- Cs$_{2}$AgCd (R3m, #160): phonons alone in r2SCAN, at 300 K (remark: relaxed again to a c axis 8% longer than its try's) r2SCAN electron mean free path at room temperature, including any spin-orbit correction 10.4 nm, ρ$_{ph}$(300 K) from r2SCAN with any SOC correction 30.56 μΩ-cm
- Y3As2Te (I4/mmm): the Boltzmann equation for a metal (on r2SCAN's electron-phonon coupling, with PBEsol's spin-orbit correction) r2SCAN electron mean free path at room temperature, including any spin-orbit correction 12.0 nm, ρ$_{ph}$(300 K) from r2SCAN with any SOC correction 19.95 μΩ-cm, r2SCAN square-wire resistivity ρ (w = 8 nm, T = 300 K, any SOC correction included) 41.2 μΩ-cm, r2SCAN Drude scattering time τ of electrons at room temperature, including any SOC correction 14.5 fs, ρ$_{max}$/ρ$_{min}$ over directions (r2SCAN, SOC-corrected where applicable) 1.10, r2SCAN electron-phonon resistivity at room temperature in the lowest-resistivity direction, including any SOC correction 19.37 μΩ-cm
- beta-MoB$_{2}$: phonons alone in r2SCAN, at 300 K r2SCAN electron mean free path at room temperature, including any spin-orbit correction 9.6 nm, intrinsic (phonon-limited) resistivity ρ at room temperature 9.83 μΩ-cm [measured: MoB2 (phase not stated): resistivity 45 μΩ cm (293 K)]
- Sc$_{5}$S$_{7}$ (C2/m, #12): phonons alone in r2SCAN, at 300 K r2SCAN electron mean free path at room temperature, including any spin-orbit correction 7.0 nm, intrinsic (phonon-limited) resistivity ρ at room temperature 82.22 μΩ-cm
- Cu7Al (Fm-3m): phonons alone in r2SCAN, at 300 K r2SCAN electron mean free path at room temperature, including any spin-orbit correction 24.3 nm, intrinsic (phonon-limited) resistivity ρ at room temperature 3.53 μΩ-cm
- Tm$_{2}$Ru (I4/mcm, #140): phonons alone in r2SCAN, at 300 K r2SCAN electron mean free path at room temperature, including any spin-orbit correction 7.7 nm, intrinsic (phonon-limited) resistivity ρ at room temperature 31.61 μΩ-cm
- Sc$_{8}$OsPt$_{2}$ (C2/m, #12): the Boltzmann equation for a metal (on r2SCAN's electron-phonon coupling, with PBEsol's spin-orbit correction) r2SCAN electron mean free path at room temperature, including any spin-orbit correction 1.5 nm, intrinsic (phonon-limited) resistivity ρ at room temperature 212.39 μΩ-cm, r2SCAN square-wire resistivity ρ (w = 8 nm, T = 300 K, any SOC correction included) 202.8 μΩ-cm, r2SCAN Drude scattering time τ of electrons at room temperature, including any SOC correction 6.8 fs, ρ$_{max}$/ρ$_{min}$ over directions (r2SCAN, SOC-corrected where applicable) 1.76, r2SCAN electron-phonon resistivity at room temperature in the lowest-resistivity direction, including any SOC correction 178.86 μΩ-cm
- Ba$_{5}$Ag$_{6}$ (Cmmm, #65): phonons alone in r2SCAN, at 300 K r2SCAN electron mean free path at room temperature, including any spin-orbit correction 7.3 nm, ρ$_{ph}$(300 K) from r2SCAN with any SOC correction 42.84 μΩ-cm
- La4N3F (Cmmm): phonons alone in r2SCAN, at 300 K r2SCAN electron mean free path at room temperature, including any spin-orbit correction 5.5 nm, intrinsic (phonon-limited) resistivity ρ at room temperature 32.61 μΩ-cm
- Heusler Au$_{2}$HfIn: the Boltzmann equation for a metal (on r2SCAN's electron-phonon coupling, with PBEsol's spin-orbit correction) r2SCAN electron mean free path at room temperature, including any spin-orbit correction 6.5 nm, ρ$_{ph}$(300 K) from r2SCAN with any SOC correction 22.26 μΩ-cm, r2SCAN square-wire resistivity ρ (w = 8 nm, T = 300 K, any SOC correction included) 35.2 μΩ-cm, r2SCAN Drude scattering time τ of electrons at room temperature, including any SOC correction 6.8 fs, ratio of the largest to the smallest principal resistivity 1.00, phonon contribution to the resistivity at room temperature along the best-conducting axis 22.26 μΩ-cm
- AlZr4N3 (P63/mmc): phonons alone in r2SCAN, at 300 K r2SCAN electron mean free path at room temperature, including any spin-orbit correction 5.1 nm, intrinsic (phonon-limited) resistivity ρ at room temperature 63.56 μΩ-cm
- β-MoGe2 (I4/mmm): phonons alone in r2SCAN, at 300 K r2SCAN electron mean free path at room temperature, including any spin-orbit correction 22.6 nm, ρ$_{ph}$(300 K) from r2SCAN with any SOC correction 27.13 μΩ-cm
- Y$_{4}$ThN$_{5}$ (I4/m, #87): the Boltzmann equation for a metal (on r2SCAN's electron-phonon coupling, with PBEsol's spin-orbit correction) r2SCAN electron mean free path at room temperature, including any spin-orbit correction 13.6 nm, intrinsic (phonon-limited) resistivity ρ at room temperature 18.02 μΩ-cm, r2SCAN square-wire resistivity ρ (w = 8 nm, T = 300 K, any SOC correction included) 40.3 μΩ-cm, r2SCAN Drude scattering time τ of electrons at room temperature, including any SOC correction 16.4 fs, ρ$_{max}$/ρ$_{min}$ over directions (r2SCAN, SOC-corrected where applicable) 1.03, r2SCAN electron-phonon resistivity at room temperature in the lowest-resistivity direction, including any SOC correction 17.63 μΩ-cm
- In$_{3}$Se$_{2}$S$_{2}$ (C2/m, #12): phonons alone in r2SCAN, at 300 K r2SCAN electron mean free path at room temperature, including any spin-orbit correction 4.3 nm, intrinsic (phonon-limited) resistivity ρ at room temperature 83.66 μΩ-cm
- Ti$_{2}$CO (I4$_{1}$/amd, #141): phonons alone in r2SCAN, at 300 K r2SCAN electron mean free path at room temperature, including any spin-orbit correction 5.3 nm, ρ$_{ph}$(300 K) from r2SCAN with any SOC correction 19.32 μΩ-cm
- rock-salt ZrC: phonons alone in r2SCAN, at 300 K r2SCAN electron mean free path at room temperature, including any spin-orbit correction 20.5 nm, intrinsic (phonon-limited) resistivity ρ at room temperature 18.22 μΩ-cm [measured: resistivity 70 μΩ cm (cubic)]